Simulation summary

According to r2SCAN with HSE06 band edges, the Zr_i defect in SrZr(PO4)2 (space group P-1) has a zero phonon line (hole capture at charge +3) of 3.07 eV, a relaxation energy (hole capture at charge +3) of 1.27 eV, a mean phonon energy (hole capture at charge +3) of 69 meV, a lower bound on the Huang Rhys factor (hole capture at charge +3) of 18.3, a classical barrier to nonradiative capture (hole capture at charge +3) of 0.64 eV and an emission peak if radiative (hole capture at charge +3) of 1.80 eV.
According to r2SCAN with HSE06 band edges, the Va_Ba defect in Ba2MgB6O12 (space group R-3) has a zero phonon line (electron capture at charge -1) of 4.71 eV, a relaxation energy (electron capture at charge -1) of 1.30 eV, a mean phonon energy (electron capture at charge -1) of 115 meV, a classical barrier to nonradiative capture (electron capture at charge -1) of 2.22 eV, an emission peak if radiative (electron capture at charge -1) of 3.41 eV and an emission width at 300 K (electron capture at charge -1) of 0.92 eV.